Computed values

TiIn3O6 (R3) by DFT-r2SCAN (remark: doubtful: it includes the strain energy of another functional's geometry) → energy of mixing from Ti2O3 and In2O3 in the R-3c structure 57.34 meV/atom
rhombohedral TiInO3 (No. 161) by DFT (LDA) (remark: doubtful: it includes the strain energy of another functional's geometry) → energy of mixing from Ti2O3 and In2O3 in the R-3c structure 84.76 meV/atom
rhombohedral Ti3InO6 (No. 146) by DFT (LDA) (remark: doubtful: it includes the strain energy of another functional's geometry) → energy of mixing from Ti2O3 and In2O3 in the R-3c structure 116.6 meV/atom